Calculated properties

Calculations on a surface Ti atom (bonded to 5 N, and to S of the adsorbate; level with the adsorbate-free surface's top heavy atom; one of 2 alike) beside the adsorbed product of the step H2S → SH* + H* (H2S dissociates at a bond to H) on clean TiN(100) (at a coverage of 0.86/nm²) with r2SCAN+rVV10 (remark: the product may have lower forms) yield a shortest bond length Ti-N of 2.11 Å, a longest bond length Ti-N of 2.14 Å and a bond length Ti-S (to the adsorbate) of 2.64 Å.